## initially bare Cu(111), then modified (added H: 1.5 per nm²), recoil ejection of Cu from the surface, kick along the outward normal to the Cu atom, which has 9 Cu-Cu and 1 Cu-H bonds to the surface and lies 0.96 Å below the highest atom, 0.66 nm² cell at 0 K
r²SCAN molecular dynamics results
remark: not checked against measurements
estimated asymptotic outward kinetic energy of CuH for an initial recoil energy of 4.851 eV: 0.13 eV
estimated asymptotic outward kinetic energy of CuH for an initial recoil energy of 7.049 eV: 2.34 eV